Calculated properties

Compound  Symmetry  System  Theory  Remark  Result
Ir (iridium)  No. 225  selenium replacing iridium at the intrinsic stacking fault on the (111) plane  r2SCAN  not checked against measurements; a lower structure may be missing  segregation energy (on the site nearest the fault plane, negative if bound) -0.431 eV
Ru  P63/mmc  Al on Ru's site at the top of the slip by 1/3[1-100] on (0001)  r2SCAN  not checked against measurements; the reference site may not be converged  segregation energy (on the site nearest the fault plane, negative if bound) -0.515 eV; change in the fault energy per 1% of sites (estimated for a dilute random solution) -18.4 mJ/m²
ZnO (zinc oxide)  No. 186  Cu substituting for Zn at the I1 intrinsic stacking fault on (0001), in the q = -1 charge state  HSE06 on r2SCAN geometries  not checked against measurements; the charge may not stay on the guest  segregation energy (on the site nearest the fault plane, negative if bound, from the side of the polar fault on which the guest's energy is lower) -0.003 eV; segregation energy (on the lowest site near the fault, negative if bound, from the side of the polar fault on which the guest's energy is lower) -0.091 eV
RuAl (ruthenium aluminide)  No. 221  substitutional Ta on the Ru site at the [001](110) unstable stacking fault  PBEsol on r2SCAN geometries  not checked against measurements; the straight path's top, though a path that relaxes sideways is lower  segregation energy (on the site nearest the fault plane, negative if bound) -0.154 eV; segregation energy (on the lowest site near the fault, negative if bound) -0.128 eV
Mo  Im-3m  Sc on Mo's site at the coherent twin boundary on (112)  r2SCAN  not checked against measurements  segregation energy (on the site nearest the fault plane, negative if bound) -0.010 eV
Os  P63/mmc  Ir on Os's site at the I2 stacking fault on (0001)  r2SCAN  not checked against measurements  segregation energy (on the site nearest the fault plane, negative if bound) -0.199 eV
substitutional Zn at the Co site 0.1 Å below the Co/Si-terminated CoSi(100) surface  -  -  BEEF-vdW on rescaled rev-vdW-DF2 geometries  the same calculation in rev-vdW-DF2 missed its lab check on pure metals  segregation energy (from the like site 4.3 Å deep, negative if this site is favored) -1.58 eV
GaN (gallium nitride)  No. 186  Ge substituting for N at the I2 intrinsic stacking fault on (0001), in the q = -1 charge state  r2SCAN  not checked against measurements  segregation energy (on the site nearest the fault plane, negative if bound, from the side of the polar fault on which the guest's energy is lower) -0.023 eV; segregation energy (on the lowest site near the fault, negative if bound, from the side of the polar fault on which the guest's energy is lower) -0.049 eV
Al  Fm-3m  Mo on Al's site at the top of the slip by 1/6[11-2] on (111)  RPBE on r2SCAN geometries  not checked against measurements; the reference site may not be converged  segregation energy (on the site nearest the fault plane, negative if bound) 0.186 eV; segregation energy (on the lowest site near the fault, negative if bound) -0.016 eV
ZnTe  F-43m  Al on Zn's site at the coherent twin boundary on (111), a rotation twin, charge +1  r2SCAN  not checked against measurements  segregation energy (on the site nearest the fault plane, negative if bound, from the side of the polar fault on which the guest's energy is lower) -0.001 eV; segregation energy (on the lowest site near the fault, negative if bound, from the side of the polar fault on which the guest's energy is lower) -0.003 eV
Ta (tantalum)  No. 229  Fe replacing Ta at the coherent twin interface with (112) twin plane, after shear displacement parallel to the boundary plane, starting from the ideal structure  RPBE on r2SCAN geometries  not checked against measurements; this method finds another magnetic state  segregation energy (on the site nearest the fault plane, negative if bound) 0.156 eV; segregation energy (on the lowest site near the fault, negative if bound) 0.008 eV
BN (boron nitride)  No. 216  Ga replacing B at the coherent twin interface with (111) twin plane, twinned by rotation, not reflection, net charge 0  HSE06 on r2SCAN geometries  not checked against measurements  segregation energy (on the site nearest the fault plane, negative if bound) -0.148 eV; segregation energy (on the lowest site near the fault, negative if bound) -0.154 eV
W (tungsten)  No. 229  La replacing W at the coherent twin interface with (112) twin plane  r2SCAN  not checked against measurements  segregation energy (on the site nearest the fault plane, negative if bound) -0.269 eV; segregation energy (on the lowest site near the fault, negative if bound) -0.824 eV
substitutional C on one Si site 3.0 Å below the Si-terminated NiSi2(111) surface  -  C moves off-site on relaxation  RPBE on rescaled rev-vdW-DF2 geometries  the same calculation in rev-vdW-DF2 missed its lab check on pure metals; a whole plane shifted sideways, so it may depend on the slab's size; reference state: a whole plane shifted sideways, so it may depend on the slab's size  segregation energy (from the like site 4.6 Å deep, negative if this site is favored) -0.12 eV
Si (silicon)  No. 227  interstitial gold at an extrinsic stacking fault (ESF) on the (111) plane, in the q = +1 charge state  HSE06 on r2SCAN geometries (VASP)  not checked against measurements  segregation energy (on the lowest site in or beside the fault, negative if bound) -0.124 eV
Cu  Fm-3m  Ta on Cu's site at the top of the slip by 1/2[1-10] on (110)  RPBE on r2SCAN geometries  not checked against measurements; the reference site may not be converged  segregation energy (on the site nearest the fault plane, negative if bound) 0.058 eV; segregation energy (on the lowest site near the fault, negative if bound) -0.133 eV
AlAs (aluminum arsenide)  No. 216  arsenic replacing aluminum at the intrinsic stacking fault on the (111) plane, in the q = 0 charge state  r2SCAN  not checked against measurements  segregation energy (on the site nearest the fault plane, negative if bound) -0.143 eV; change in the fault energy per 1% of sites (estimated for a dilute random solution) -2.6 mJ/m²
C_Ti defect 1.0 Å beneath the Si-terminated (111) surface of C54-TiSi2  -  unit cell with a < b < c, C leaves the site during geometry optimization  BEEF-vdW on rescaled rev-vdW-DF2 geometries  the same calculation in rev-vdW-DF2 missed its lab check on pure metals; the clean surface is partly reconstructed; reference state: metastable, as a structure with a displaced host atom lies lower  segregation energy (from the like site 4.7 Å deep, negative if this site is favored) -2.09 eV
NiAl (nickel monoaluminide)  No. 221  W_Al at the (110) APB, fault vector 1/2[1-11], slid laterally off the ideal configuration  RPBE on r2SCAN geometries  not checked against measurements  segregation energy (on the site nearest the fault plane, negative if bound) -0.244 eV
MoSi2  I4/mmm  F on Si's site at the stacking fault on (110), with a shift of 1/4[1-11]  r2SCAN  not checked against measurements; a lower structure may be missing  segregation energy (on the site nearest the fault plane, negative if bound) 0.065 eV; segregation energy (on the lowest site near the fault, negative if bound) -0.027 eV
InAs (indium arsenide)  No. 216  Ca replacing In at the coherent twin interface with (111) twin plane, twinned by rotation, not reflection, net charge -1  PBEsol on r2SCAN geometries  not checked against measurements  segregation energy (on the site nearest the fault plane, negative if bound, from the side of the polar fault on which the guest's energy is lower) -0.050 eV
InP (indium phosphide)  No. 216  C_P at the (110) APB, after shear displacement parallel to the boundary plane, starting from the ideal structure, defect charge q = -1  r2SCAN  not checked against measurements; the reference site may not be converged  segregation energy (on the site nearest the fault plane, negative if bound) -0.183 eV
InN (indium nitride)  No. 186  Cu_i at the I2 fault lying in the (0001) plane, in the q = +1 charge state  r2SCAN  not checked against measurements  segregation energy (on the lowest site in the fault, negative if bound, from the side of the polar fault on which the guest's energy is lower) -0.106 eV
SiC (silicon carbide)  No. 216  N replacing C at the coherent twin interface with (111) twin plane, twinned by rotation, not reflection, net charge +1  PBEsol on r2SCAN geometries  not checked against measurements  segregation energy (on the site nearest the fault plane, negative if bound, from the side of the polar fault on which the guest's energy is lower) 0.041 eV; segregation energy (on the lowest site near the fault, negative if bound, from the side of the polar fault on which the guest's energy is lower) 0.015 eV